Computed values

Q: What does PBEsol ΔSCF on HSE06 geometries give for the mean line of the regular As atoms inside the GaAs in a stack of Al$_{2}$O$_{3}$/As-terminated GaAs(001) (remark: one small model of the interface)?
A: The solid-minus-gas difference in arsenic 3d binding energy, taken from the top of the GaAs valence band for the solid and from the vacuum level for AsH$_{3}$ gas is -7.96 eV.

Q: What does PBEsol ΔSCF on HSE06 geometries give for the mean line of the regular As atoms inside the In0.5Ga0.5As in a stack of In$_{0.5}$Al$_{0.5}$As/In$_{0.5}$Ga$_{0.5}$As(001) with the In$_{0.5}$Al$_{0.5}$As coherently strained to the substrate (remark: one small model of the interface; the alloy is an ordered stand-in)?
A: The solid-minus-gas difference in arsenic 3d binding energy, taken from the top of the In$_{0.5}$Ga$_{0.5}$As valence band for the solid and from the vacuum level for AsH$_{3}$ gas is -8.05 eV.